DFT results

Compound; System; Theory; Remark; log10 relative uptake rate of Mo(110) with respect to the chlorinated surface of HfO2 at 150 °C; log10 relative uptake rate of Mo(110) with respect to the chlorinated surface of HfO2 at 250 °C; log10 relative uptake rate of Mo(110) with respect to the chlorinated surface of HfO2 at 350 °C
bare Mo(110) versus chlorinated monoclinic HfO2(-111), with 2.3 terminal Cl and 6.9 bridging Cl per nm²; initial uptake of Mo(CO)6 with no inhibitor, at 10 Pa precursor; transition-state theory on rev-vdW-DF2//r²SCAN+rVV10 (no better than guessing on published processes); "this method missed its lab check on sticking probabilities; first steps on ideal surfaces, not a film's selectivity; this approach missed its lab check on selectivity; uptake on Mo(110) may be too high"; 16.8; 14.1; 12.2